Relaxed structures from a DFT study of the reaction NH3 → NH2* + H* (dissociative adsorption) on bare α-quartz SiO2(0001), closed by siloxane bridges

They can include metastable forms, forms that only their symmetry keeps from distorting, and reference structures, such as a clean host or a free molecule. Many lattices were held, and may come from another functional. Learned potentials proposed many of the starting structures, and made any amorphous part.

A slab (17 H, 1 N, 77 O and 35 Si atoms), relaxed in r2SCAN+rVV10 with the first 56 atoms held:
130
Lattice="12.8783 0 0 -6.4392 11.153 0 0 0 25" pbc="T T F"
O 4.898 0.035 6
H 0.004 0.703 6.009
O 0.299 1.628 6
H 8.283 2.296 6.009
O 8.578 3.221 6
H 3.683 3.89 6.009
O 3.978 4.815 6
H -0.916 5.483 6.009
O -0.621 6.408 6
H 7.363 7.076 6.009
O 7.658 8.001 6
H 2.764 8.669 6.009
O 3.058 9.595 6
H -1.836 10.263 6.009
H 6.634 0.006 6.192
H 2.035 1.599 6.192
H 10.314 3.192 6.192
H 5.714 4.786 6.192
H 1.115 6.379 6.192
H -3.484 7.972 6.192
H 4.794 9.565 6.192
O 7.541 0.274 6.441
O 2.942 1.867 6.441
O -1.658 3.46 6.441
O 6.621 5.053 6.441
O 2.022 6.647 6.441
O -2.578 8.24 6.441
O 5.701 9.833 6.441
Si 4.106 0.968 7.098
Si -0.493 2.562 7.098
Si 7.786 4.155 7.098
Si 3.187 5.748 7.098
Si -1.413 7.341 7.098
Si 6.866 8.935 7.098
Si 2.267 10.528 7.098
O 9.677 0.513 7.697
O 5.077 2.107 7.697
O 0.478 3.7 7.697
O 8.757 5.293 7.697
O 4.157 6.887 7.697
O -0.442 8.48 7.697
O -5.042 10.073 7.697
O -0.869 1.538 8.291
O 7.41 3.131 8.291
O 2.81 4.724 8.291
O -1.789 6.317 8.291
O 6.49 7.911 8.291
O 1.891 9.504 8.291
O -2.709 11.097 8.291
Si 10.744 0.739 8.89
Si 6.144 2.333 8.89
Si 1.545 3.926 8.89
Si -3.054 5.519 8.89
Si 5.225 7.113 8.89
Si 0.625 8.706 8.89
Si -3.974 10.299 8.89
O 6.533 0.869 9.442
O 10.239 4.064 9.438
O 1.004 7.243 9.445
O -3.545 8.84 9.414
O 1.925 2.464 9.454
O 5.658 5.683 9.503
O 4.691 10.439 9.459
O 10.152 1.572 10.133
O 5.59 3.182 10.143
O 0.957 4.757 10.14
O -3.65 6.348 10.134
O 4.615 7.954 10.124
O 0.017 9.53 10.132
O -4.572 11.119 10.14
Si 1.837 1.471 10.715
Si 10.129 3.077 10.698
Si 0.917 6.261 10.713
Si -3.656 7.861 10.679
Si 4.602 9.446 10.719
Si 0.002 11.034 10.704
Si 5.562 4.678 10.771
O 8.793 3.188 11.609
O 4.157 4.76 11.607
O 7.888 8.027 11.585
O 5.13 0.002 11.657
O 7.692 0.216 11.67
O 0.521 1.571 11.666
O 3.077 1.827 11.688
O -1.523 3.433 11.692
O -0.403 6.339 11.663
O 2.143 6.671 11.684
O -2.417 8.213 11.659
O 3.295 9.529 11.683
O 5.838 9.826 11.692
O 6.696 5.012 11.854
Si 8.726 3.009 13.225
Si 4.109 4.63 13.226
Si 7.853 7.815 13.199
Si 7.824 0.303 13.281
Si 0.471 1.43 13.292
Si 3.204 1.917 13.3
Si -1.426 3.503 13.306
Si -0.467 6.211 13.288
Si 2.251 6.691 13.299
Si -2.314 8.305 13.272
Si 3.244 9.372 13.306
Si 5.966 9.868 13.305
Si -1.344 11.006 13.282
Si 6.856 5.106 13.542
O 8.872 1.457 13.644
O 7.99 6.272 13.583
O 4.223 3.088 13.691
O -0.414 4.668 13.739
O 3.294 7.824 13.745
O -1.278 9.452 13.694
O -5.897 11.034 13.729
O 7.36 3.576 13.812
O 2.734 5.239 13.793
O -1.809 6.886 13.843
O 6.507 8.437 13.816
O 3.756 0.512 13.862
O 6.375 0.598 13.923
O -0.876 2.092 13.855
O 1.747 2.181 13.936
O 9.981 3.776 13.91
O 5.309 5.438 13.928
O 0.8 6.974 13.937
O -3.778 8.602 13.87
O 1.9 10.045 13.858
O 4.517 10.116 13.962
N 7.087 5.244 15.703
H 8.068 5.187 15.964
H 6.716 6.122 16.055
H 6.592 4.489 16.167

A slab (17 H, 1 N, 77 O and 35 Si atoms), relaxed in r2SCAN+rVV10 with the first 56 atoms held:
130
Lattice="12.8783 0 0 -6.4392 11.153 0 0 0 25" pbc="T T F"
O 4.898 0.035 6
H 0.004 0.703 6.009
O 0.299 1.628 6
H 8.283 2.296 6.009
O 8.578 3.221 6
H 3.683 3.89 6.009
O 3.978 4.815 6
H -0.916 5.483 6.009
O -0.621 6.408 6
H 7.363 7.076 6.009
O 7.658 8.001 6
H 2.764 8.669 6.009
O 3.058 9.595 6
H -1.836 10.263 6.009
H 6.634 0.006 6.192
H 2.035 1.599 6.192
H 10.314 3.192 6.192
H 5.714 4.786 6.192
H 1.115 6.379 6.192
H -3.484 7.972 6.192
H 4.794 9.565 6.192
O 7.541 0.274 6.441
O 2.942 1.867 6.441
O -1.658 3.46 6.441
O 6.621 5.053 6.441
O 2.022 6.647 6.441
O -2.578 8.24 6.441
O 5.701 9.833 6.441
Si 4.106 0.968 7.098
Si -0.493 2.562 7.098
Si 7.786 4.155 7.098
Si 3.187 5.748 7.098
Si -1.413 7.341 7.098
Si 6.866 8.935 7.098
Si 2.267 10.528 7.098
O 9.677 0.513 7.697
O 5.077 2.107 7.697
O 0.478 3.7 7.697
O 8.757 5.293 7.697
O 4.157 6.887 7.697
O -0.442 8.48 7.697
O -5.042 10.073 7.697
O -0.869 1.538 8.291
O 7.41 3.131 8.291
O 2.81 4.724 8.291
O -1.789 6.317 8.291
O 6.49 7.911 8.291
O 1.891 9.504 8.291
O -2.709 11.097 8.291
Si 10.744 0.739 8.89
Si 6.144 2.333 8.89
Si 1.545 3.926 8.89
Si -3.054 5.519 8.89
Si 5.225 7.113 8.89
Si 0.625 8.706 8.89
Si -3.974 10.299 8.89
O 1.927 2.464 9.445
O 10.262 4.067 9.425
O 0.993 7.224 9.389
O -3.606 8.826 9.427
O 6.528 0.875 9.458
O 4.699 10.444 9.462
O 5.721 5.715 9.568
O 10.138 1.579 10.126
O 5.487 3.17 10.083
O -3.631 6.341 10.149
O 4.616 7.965 10.12
O 0.027 9.524 10.141
O -4.549 11.125 10.146
O 0.984 4.769 10.156
Si 1.872 1.479 10.712
Si 10.148 3.088 10.694
Si 5.429 4.633 10.746
Si 0.884 6.288 10.685
Si -3.702 7.853 10.703
Si 4.63 9.455 10.725
Si 0.01 11.031 10.715
O 3.907 4.825 11.348
O 8.826 3.28 11.612
O -0.458 6.373 11.603
O 7.832 7.909 11.614
O 7.716 0.219 11.652
O 0.572 1.578 11.675
O 3.127 1.852 11.66
O -1.472 3.399 11.664
O 2.057 6.844 11.667
O -2.493 8.301 11.684
O 3.335 9.538 11.707
O 5.872 9.854 11.685
O -1.286 11.143 11.688
O 6.349 4.648 12.065
Si 3.915 4.828 12.964
Si 8.802 3.067 13.235
Si -0.545 6.261 13.231
Si 7.751 7.703 13.234
Si 7.871 0.362 13.257
Si 0.543 1.452 13.301
Si 3.268 2.057 13.26
Si -1.352 3.518 13.278
Si 2.11 6.843 13.281
Si -2.416 8.34 13.303
Si 3.271 9.446 13.329
Si 6.004 9.901 13.3
Si -1.325 11.057 13.318
O 5.035 6.021 13.382
O 4.197 3.347 13.531
O 8.965 1.484 13.56
O 7.772 6.166 13.626
O -0.364 4.725 13.665
Si 6.662 4.967 13.727
O 2.584 5.355 13.693
O -5.837 11.048 13.729
O -1.897 6.892 13.792
O 3.217 7.893 13.809
O 6.43 8.432 13.808
O -1.427 9.514 13.777
O 6.429 0.617 13.921
O 3.867 0.717 13.904
O -0.793 2.127 13.867
O 1.806 2.252 13.91
O 7.485 3.558 13.931
O 10.077 3.811 13.895
O 0.663 7.119 13.898
O -3.893 8.515 13.906
O 1.93 10.112 13.87
H 4.734 6.726 13.981
O 4.557 10.168 13.967
N 5.997 4.857 15.304
H 5.313 5.447 15.741
H 6.352 4.15 15.925

A slab (17 H, 1 N, 77 O and 35 Si atoms), relaxed in r2SCAN+rVV10 with the first 56 atoms held:
130
Lattice="12.8783 0 0 -6.4392 11.153 0 0 0 25" pbc="T T F"
O 4.898 0.035 6
H 0.004 0.703 6.009
O 0.299 1.628 6
H 8.283 2.296 6.009
O 8.578 3.221 6
H 3.683 3.89 6.009
O 3.978 4.815 6
H -0.916 5.483 6.009
O -0.621 6.408 6
H 7.363 7.076 6.009
O 7.658 8.001 6
H 2.764 8.669 6.009
O 3.058 9.595 6
H -1.836 10.263 6.009
H 6.634 0.006 6.192
H 2.035 1.599 6.192
H 10.314 3.192 6.192
H 5.714 4.786 6.192
H 1.115 6.379 6.192
H -3.484 7.972 6.192
H 4.794 9.565 6.192
O 7.541 0.274 6.441
O 2.942 1.867 6.441
O -1.658 3.46 6.441
O 6.621 5.053 6.441
O 2.022 6.647 6.441
O -2.578 8.24 6.441
O 5.701 9.833 6.441
Si 4.106 0.968 7.098
Si -0.493 2.562 7.098
Si 7.786 4.155 7.098
Si 3.187 5.748 7.098
Si -1.413 7.341 7.098
Si 6.866 8.935 7.098
Si 2.267 10.528 7.098
O 9.677 0.513 7.697
O 5.077 2.107 7.697
O 0.478 3.7 7.697
O 8.757 5.293 7.697
O 4.157 6.887 7.697
O -0.442 8.48 7.697
O -5.042 10.073 7.697
O -0.869 1.538 8.291
O 7.41 3.131 8.291
O 2.81 4.724 8.291
O -1.789 6.317 8.291
O 6.49 7.911 8.291
O 1.891 9.504 8.291
O -2.709 11.097 8.291
Si 10.744 0.739 8.89
Si 6.144 2.333 8.89
Si 1.545 3.926 8.89
Si -3.054 5.519 8.89
Si 5.225 7.113 8.89
Si 0.625 8.706 8.89
Si -3.974 10.299 8.89
O 6.554 0.876 9.441
O 1.927 2.456 9.415
O 10.245 4.066 9.432
O 1.04 7.252 9.446
O -3.582 8.841 9.453
O 4.714 10.448 9.457
O 5.646 5.695 9.555
O 10.165 1.582 10.139
O 5.484 3.157 10.087
O -3.639 6.349 10.146
O 4.595 7.971 10.103
O 0.052 9.541 10.144
O -4.598 11.116 10.124
O 0.991 4.768 10.153
Si 1.843 1.473 10.678
Si 10.17 3.091 10.707
Si 0.966 6.277 10.72
Si -3.664 7.856 10.72
Si 4.614 9.453 10.711
Si 0.031 11.051 10.711
Si 5.441 4.621 10.755
O 0.531 1.602 11.625
O 3.102 1.803 11.622
O 4.073 4.685 11.617
O 5.158 0.003 11.659
O 7.709 0.291 11.676
O 8.869 3.245 11.659
O -1.45 3.462 11.658
O -0.362 6.404 11.651
O 2.185 6.688 11.711
O 7.897 7.949 11.674
O -2.427 8.248 11.689
O 3.307 9.588 11.672
O 5.863 9.801 11.685
O 6.629 4.714 11.86
O 5.268 6.318 12.963
Si 3.239 1.985 13.221
Si 7.828 0.417 13.287
Si 0.523 1.483 13.251
Si 8.829 3.117 13.285
Si -1.321 3.552 13.272
Si 4.221 4.787 13.277
Si -0.415 6.262 13.275
Si 2.291 6.783 13.324
Si 7.843 7.836 13.298
Si -2.299 8.329 13.303
Si 3.253 9.504 13.296
Si 5.996 9.948 13.29
Si -1.34 11.05 13.286
Si 6.791 5.137 13.437
O 4.239 3.159 13.584
H 5.085 7.054 13.568
O 8.885 1.55 13.679
O -0.289 4.71 13.679
O -1.288 9.5 13.727
O -5.831 11.086 13.679
O 3.764 0.583 13.833
O -0.816 2.131 13.834
O 7.852 6.304 13.769
O -1.767 6.906 13.84
O 3.293 7.964 13.777
O 6.369 0.674 13.919
O 1.786 2.266 13.863
O 7.547 3.766 13.944
O 10.121 3.852 13.916
O 2.876 5.41 13.919
O 0.83 7.05 13.938
O 6.521 8.545 13.892
O -3.758 8.585 13.936
O 1.914 10.159 13.862
O 4.545 10.241 13.924
N 5.499 4.858 14.687
H 5.61 4.023 15.252
H 5.328 5.671 15.271

A slab (17 H, 1 N, 77 O and 35 Si atoms), relaxed in r2SCAN+rVV10 with the first 56 atoms held:
130
Lattice="12.8783 0 0 -6.4392 11.153 0 0 0 25" pbc="T T F"
O 4.898 0.035 6
H 0.004 0.703 6.009
O 0.299 1.628 6
H 8.283 2.296 6.009
O 8.578 3.221 6
H 3.683 3.89 6.009
O 3.978 4.815 6
H -0.916 5.483 6.009
O -0.621 6.408 6
H 7.363 7.076 6.009
O 7.658 8.001 6
H 2.764 8.669 6.009
O 3.058 9.595 6
H -1.836 10.263 6.009
H 6.634 0.006 6.192
H 2.035 1.599 6.192
H 10.314 3.192 6.192
H 5.714 4.786 6.192
H 1.115 6.379 6.192
H -3.484 7.972 6.192
H 4.794 9.565 6.192
O 7.541 0.274 6.441
O 2.942 1.867 6.441
O -1.658 3.46 6.441
O 6.621 5.053 6.441
O 2.022 6.647 6.441
O -2.578 8.24 6.441
O 5.701 9.833 6.441
Si 4.106 0.968 7.098
Si -0.493 2.562 7.098
Si 7.786 4.155 7.098
Si 3.187 5.748 7.098
Si -1.413 7.341 7.098
Si 6.866 8.935 7.098
Si 2.267 10.528 7.098
O 9.677 0.513 7.697
O 5.077 2.107 7.697
O 0.478 3.7 7.697
O 8.757 5.293 7.697
O 4.157 6.887 7.697
O -0.442 8.48 7.697
O -5.042 10.073 7.697
O -0.869 1.538 8.291
O 7.41 3.131 8.291
O 2.81 4.724 8.291
O -1.789 6.317 8.291
O 6.49 7.911 8.291
O 1.891 9.504 8.291
O -2.709 11.097 8.291
Si 10.744 0.739 8.89
Si 6.144 2.333 8.89
Si 1.545 3.926 8.89
Si -3.054 5.519 8.89
Si 5.225 7.113 8.89
Si 0.625 8.706 8.89
Si -3.974 10.299 8.89
O 6.565 0.875 9.433
O 1.907 2.451 9.417
O 10.244 4.071 9.444
O 1.036 7.253 9.447
O -3.583 8.828 9.415
O 5.647 5.681 9.518
O 4.665 10.445 9.5
O 10.14 1.59 10.127
O 5.493 3.125 10.1
O -3.639 6.349 10.147
O 4.635 7.963 10.143
O 0.03 9.539 10.134
O -4.569 11.116 10.138
O 1.01 4.783 10.158
Si 1.86 1.477 10.694
Si 10.15 3.09 10.712
Si 5.366 4.601 10.694
Si 0.948 6.293 10.737
Si -3.672 7.866 10.696
Si 0.027 11.047 10.701
Si 4.612 9.46 10.771
O 3.932 4.663 11.422
O 3.121 1.846 11.617
O -0.41 6.379 11.633
O 7.865 7.97 11.616
O 5.159 0.026 11.651
O 7.728 0.249 11.653
O 0.555 1.584 11.654
O 8.838 3.269 11.662
O -1.478 3.422 11.681
O -2.45 8.292 11.667
O 5.859 9.853 11.724
O 6.51 4.766 11.849
O 2.114 6.791 11.757
H 4.53 6.851 11.799
O 3.331 9.488 11.772
O 4.78 6.534 12.678
Si 4.119 4.971 13.079
Si 3.283 2.112 13.208
Si 7.804 7.828 13.238
Si 7.841 0.392 13.261
Si 0.56 1.482 13.283
Si 8.835 3.072 13.284
Si -1.332 3.529 13.293
Si -0.488 6.263 13.261
Si -2.342 8.363 13.284
Si 5.992 9.942 13.341
Si -1.345 11.103 13.281
Si 6.862 5.034 13.392
Si 2.203 6.814 13.395
Si 3.244 9.454 13.41
O 4.265 3.332 13.493
O 8.922 1.512 13.636
O 7.851 6.266 13.625
O -0.346 4.721 13.69
O -1.36 9.551 13.731
O -5.831 11.086 13.731
O 3.822 0.725 13.849
O 2.729 5.36 13.837
O -1.847 6.918 13.798
O 6.393 0.699 13.887
O -0.789 2.129 13.862
O 1.814 2.31 13.859
O 10.099 3.82 13.936
O 6.509 8.514 13.882
O -3.811 8.583 13.899
O 1.904 10.171 13.898
O 7.514 3.68 13.953
O 0.717 7.065 13.957
O 3.125 7.976 14.004
O 4.546 10.206 13.999
N 5.449 5.208 14.439
H 5.355 6.151 14.813
H 5.401 4.505 15.169

A slab (17 H, 1 N, 77 O and 35 Si atoms), relaxed in r2SCAN+rVV10 with the first 56 atoms held:
130
Lattice="12.8783 0 0 -6.4392 11.153 0 0 0 25" pbc="T T F"
O 4.898 0.035 6
H 0.004 0.703 6.009
O 0.299 1.628 6
H 8.283 2.296 6.009
O 8.578 3.221 6
H 3.683 3.89 6.009
O 3.978 4.815 6
H -0.916 5.483 6.009
O -0.621 6.408 6
H 7.363 7.076 6.009
O 7.658 8.001 6
H 2.764 8.669 6.009
O 3.058 9.595 6
H -1.836 10.263 6.009
H 6.634 0.006 6.192
H 2.035 1.599 6.192
H 10.314 3.192 6.192
H 5.714 4.786 6.192
H 1.115 6.379 6.192
H -3.484 7.972 6.192
H 4.794 9.565 6.192
O 7.541 0.274 6.441
O 2.942 1.867 6.441
O -1.658 3.46 6.441
O 6.621 5.053 6.441
O 2.022 6.647 6.441
O -2.578 8.24 6.441
O 5.701 9.833 6.441
Si 4.106 0.968 7.098
Si -0.493 2.562 7.098
Si 7.786 4.155 7.098
Si 3.187 5.748 7.098
Si -1.413 7.341 7.098
Si 6.866 8.935 7.098
Si 2.267 10.528 7.098
O 9.677 0.513 7.697
O 5.077 2.107 7.697
O 0.478 3.7 7.697
O 8.757 5.293 7.697
O 4.157 6.887 7.697
O -0.442 8.48 7.697
O -5.042 10.073 7.697
O -0.869 1.538 8.291
O 7.41 3.131 8.291
O 2.81 4.724 8.291
O -1.789 6.317 8.291
O 6.49 7.911 8.291
O 1.891 9.504 8.291
O -2.709 11.097 8.291
Si 10.744 0.739 8.89
Si 6.144 2.333 8.89
Si 1.545 3.926 8.89
Si -3.054 5.519 8.89
Si 5.225 7.113 8.89
Si 0.625 8.706 8.89
Si -3.974 10.299 8.89
O 4.699 10.435 9.45
O 6.547 0.879 9.454
O 1.945 2.471 9.451
O 10.223 4.065 9.455
O 5.625 5.657 9.45
O 1.025 7.251 9.454
O -3.569 8.846 9.451
O 10.157 1.573 10.137
O 5.548 3.165 10.132
O 0.959 4.76 10.137
O -3.645 6.355 10.134
O 4.635 7.944 10.137
O 0.036 9.54 10.135
O -4.565 11.132 10.135
Si 1.863 1.482 10.715
Si 10.142 3.075 10.719
Si 5.539 4.667 10.713
Si 0.944 6.262 10.718
Si -3.656 7.858 10.716
Si 4.621 9.447 10.715
Si 0.024 11.041 10.717
O 7.708 0.244 11.687
O 0.55 1.59 11.664
O 3.108 1.839 11.684
O 8.829 3.179 11.668
O -1.492 3.434 11.687
O 4.221 4.775 11.656
O 6.781 5.016 11.684
O -0.369 6.366 11.668
O 2.188 6.625 11.688
O 7.91 7.976 11.662
O -2.41 8.21 11.686
O 3.31 9.549 11.668
O 5.865 9.816 11.68
O -1.289 11.148 11.666
Si 7.833 0.32 13.303
Si 0.51 1.436 13.289
Si 3.235 1.914 13.299
Si 8.785 3.028 13.294
Si -1.368 3.506 13.303
Si 4.187 4.622 13.281
Si 6.916 5.1 13.301
Si -0.413 6.214 13.294
Si 2.312 6.694 13.304
Si 7.871 7.806 13.289
Si -2.287 8.286 13.302
Si 3.269 9.4 13.293
Si 5.995 9.882 13.294
Si -1.331 10.994 13.291
O 8.864 1.475 13.708
O 4.267 3.072 13.701
O -0.335 4.662 13.709
O 7.963 6.25 13.671
O 3.346 7.848 13.716
O -1.254 9.442 13.705
O -5.851 11.036 13.704
O 6.516 8.46 13.84
O 3.762 0.498 13.852
O 6.379 0.599 13.934
O -0.838 2.089 13.852
O 1.781 2.194 13.931
O 7.435 3.68 13.853
O 10.057 3.784 13.936
O 2.842 5.276 13.851
O 5.456 5.386 13.921
O -1.759 6.87 13.854
O 0.859 6.972 13.937
O -3.741 8.571 13.932
O 1.923 10.056 13.854
O 4.543 10.156 13.934
H 5.664 7.192 15.77
N 6.22 6.799 16.522
H 5.697 6.006 16.879
H 6.237 7.489 17.265

A slab (17 H, 1 N, 77 O and 35 Si atoms), relaxed in r2SCAN+rVV10 with the first 56 atoms held:
130
Lattice="12.8783 0 0 -6.4392 11.153 0 0 0 25" pbc="T T F"
O 4.898 0.035 6
H 0.004 0.703 6.009
O 0.299 1.628 6
H 8.283 2.296 6.009
O 8.578 3.221 6
H 3.683 3.89 6.009
O 3.978 4.815 6
H -0.916 5.483 6.009
O -0.621 6.408 6
H 7.363 7.076 6.009
O 7.658 8.001 6
H 2.764 8.669 6.009
O 3.058 9.595 6
H -1.836 10.263 6.009
H 6.634 0.006 6.192
H 2.035 1.599 6.192
H 10.314 3.192 6.192
H 5.714 4.786 6.192
H 1.115 6.379 6.192
H -3.484 7.972 6.192
H 4.794 9.565 6.192
O 7.541 0.274 6.441
O 2.942 1.867 6.441
O -1.658 3.46 6.441
O 6.621 5.053 6.441
O 2.022 6.647 6.441
O -2.578 8.24 6.441
O 5.701 9.833 6.441
Si 4.106 0.968 7.098
Si -0.493 2.562 7.098
Si 7.786 4.155 7.098
Si 3.187 5.748 7.098
Si -1.413 7.341 7.098
Si 6.866 8.935 7.098
Si 2.267 10.528 7.098
O 9.677 0.513 7.697
O 5.077 2.107 7.697
O 0.478 3.7 7.697
O 8.757 5.293 7.697
O 4.157 6.887 7.697
O -0.442 8.48 7.697
O -5.042 10.073 7.697
O -0.869 1.538 8.291
O 7.41 3.131 8.291
O 2.81 4.724 8.291
O -1.789 6.317 8.291
O 6.49 7.911 8.291
O 1.891 9.504 8.291
O -2.709 11.097 8.291
Si 10.744 0.739 8.89
Si 6.144 2.333 8.89
Si 1.545 3.926 8.89
Si -3.054 5.519 8.89
Si 5.225 7.113 8.89
Si 0.625 8.706 8.89
Si -3.974 10.299 8.89
O 6.54 0.875 9.449
O 10.233 4.064 9.445
O -3.563 8.843 9.44
O 1.939 2.469 9.453
O 5.632 5.665 9.468
O 1.017 7.249 9.452
O 4.7 10.438 9.454
O 10.158 1.572 10.136
O 5.566 3.171 10.138
O 0.956 4.758 10.137
O -3.645 6.351 10.136
O 4.629 7.948 10.132
O 0.028 9.536 10.134
O -4.565 11.129 10.137
Si 1.855 1.479 10.717
Si 10.142 3.076 10.708
Si 5.547 4.672 10.734
Si 0.935 6.261 10.716
Si -3.656 7.857 10.705
Si 4.616 9.447 10.717
Si 0.014 11.039 10.712
O 8.82 3.182 11.642
O 7.902 7.987 11.64
O 7.7 0.237 11.68
O 0.54 1.583 11.665
O 3.097 1.838 11.688
O -1.501 3.437 11.688
O 4.206 4.766 11.653
O 6.758 5.028 11.737
O -0.38 6.357 11.667
O 2.174 6.634 11.685
O -2.413 8.211 11.678
O 3.304 9.547 11.67
O 5.857 9.815 11.687
O -1.297 11.15 11.663
Si 7.828 0.314 13.294
Si 0.495 1.433 13.291
Si 3.222 1.917 13.302
Si 8.765 3.02 13.263
Si -1.388 3.507 13.303
Si 4.167 4.625 13.277
Si -0.428 6.214 13.292
Si 2.294 6.691 13.301
Si 7.862 7.806 13.261
Si -2.297 8.292 13.293
Si 3.26 9.392 13.294
Si 5.984 9.875 13.302
Si -1.337 10.999 13.288
Si 6.894 5.099 13.372
O 8.867 1.468 13.685
O 4.25 3.075 13.708
O -0.364 4.665 13.722
O 7.966 6.257 13.659
O 3.329 7.842 13.717
O -1.265 9.447 13.704
O -5.869 11.036 13.714
O 7.405 3.638 13.821
O 2.807 5.263 13.835
O 6.515 8.453 13.839
O 3.758 0.503 13.856
O 6.377 0.599 13.932
O -0.854 2.091 13.852
O 1.766 2.19 13.934
O 10.029 3.781 13.926
O 5.416 5.398 13.939
O -1.773 6.876 13.853
O 0.842 6.973 13.935
O -3.754 8.575 13.915
O 1.913 10.051 13.853
O 4.532 10.146 13.941
N 7.286 5.154 16.255
H 8.283 5.11 16.439
H 6.876 4.316 16.655
H 6.922 5.942 16.779

A slab (17 H, 1 N, 77 O and 35 Si atoms), relaxed in r2SCAN+rVV10 with the first 56 atoms held:
130
Lattice="12.8783 0 0 -6.4392 11.153 0 0 0 25" pbc="T T F"
O 4.898 0.035 6
H 0.004 0.703 6.009
O 0.299 1.628 6
H 8.283 2.296 6.009
O 8.578 3.222 6
H 3.683 3.89 6.009
O 3.978 4.815 6
H -0.916 5.483 6.009
O -0.621 6.408 6
H 7.363 7.076 6.009
O 7.658 8.001 6
H 2.764 8.669 6.009
O 3.058 9.595 6
H -1.836 10.263 6.009
H 6.634 0.006 6.192
H 2.035 1.599 6.192
H 10.314 3.192 6.192
H 5.714 4.786 6.192
H 1.115 6.379 6.192
H -3.484 7.972 6.192
H 4.794 9.565 6.192
O 7.541 0.274 6.441
O 2.942 1.867 6.441
O -1.658 3.46 6.441
O 6.621 5.054 6.441
O 2.022 6.647 6.441
O -2.578 8.24 6.441
O 5.701 9.833 6.441
Si 4.106 0.968 7.098
Si -0.493 2.562 7.098
Si 7.786 4.155 7.098
Si 3.186 5.748 7.098
Si -1.413 7.342 7.098
Si 6.866 8.935 7.098
Si 2.267 10.528 7.098
O 9.677 0.514 7.697
O 5.077 2.107 7.697
O 0.478 3.7 7.697
O 8.757 5.293 7.697
O 4.157 6.887 7.697
O -0.442 8.48 7.697
O -5.042 10.073 7.697
O -0.869 1.538 8.291
O 7.41 3.131 8.291
O 2.81 4.724 8.291
O -1.789 6.317 8.291
O 6.49 7.911 8.291
O 1.891 9.504 8.291
O -2.709 11.097 8.291
Si 10.744 0.739 8.89
Si 6.144 2.333 8.89
Si 1.545 3.926 8.89
Si -3.054 5.519 8.89
Si 5.224 7.113 8.89
Si 0.625 8.706 8.89
Si -3.974 10.299 8.89
O 6.541 0.876 9.45
O 10.231 4.064 9.448
O -3.563 8.843 9.44
O 1.939 2.469 9.454
O 5.632 5.665 9.468
O 1.019 7.249 9.452
O 4.7 10.437 9.455
O 10.155 1.572 10.136
O 5.563 3.17 10.137
O 0.956 4.758 10.138
O -3.645 6.351 10.135
O 4.629 7.949 10.133
O 0.03 9.536 10.135
O -4.565 11.128 10.138
Si 1.856 1.479 10.717
Si 10.139 3.075 10.711
Si 5.545 4.671 10.734
Si 0.936 6.261 10.716
Si -3.656 7.857 10.705
Si 4.616 9.448 10.718
Si 0.016 11.039 10.713
O 8.819 3.183 11.647
O 7.904 7.988 11.64
O 7.702 0.236 11.681
O 0.541 1.582 11.666
O 3.098 1.837 11.689
O -1.5 3.434 11.688
O 4.204 4.767 11.652
O 6.758 5.023 11.736
O -0.38 6.358 11.665
O 2.174 6.635 11.686
O -2.412 8.212 11.677
O 3.305 9.547 11.672
O 5.857 9.815 11.688
O -1.297 11.151 11.663
Si 7.829 0.315 13.295
Si 0.496 1.432 13.292
Si 3.224 1.915 13.303
Si 8.766 3.023 13.269
Si -1.386 3.505 13.303
Si 4.167 4.625 13.277
Si -0.429 6.212 13.29
Si 2.294 6.691 13.302
Si 7.864 7.806 13.262
Si -2.296 8.291 13.292
Si 3.261 9.392 13.296
Si 5.985 9.874 13.303
Si -1.336 10.998 13.288
Si 6.894 5.101 13.37
O 8.866 1.471 13.687
O 4.251 3.075 13.707
O -0.36 4.663 13.718
O 7.968 6.257 13.655
O 3.328 7.842 13.72
O -1.262 9.445 13.702
O -5.867 11.034 13.715
O 7.409 3.645 13.834
O 2.809 5.265 13.838
O 6.516 8.453 13.839
O 3.758 0.501 13.856
O 6.377 0.598 13.931
O -0.851 2.09 13.854
O 1.768 2.189 13.936
O 10.033 3.782 13.927
O 5.416 5.4 13.935
O -1.774 6.874 13.851
O 0.84 6.972 13.935
O -3.752 8.575 13.916
O 1.915 10.053 13.856
O 4.533 10.145 13.944
N 7.251 5.193 16.277
H 8.25 5.156 16.451
H 6.854 4.341 16.659
H 6.884 5.962 16.828
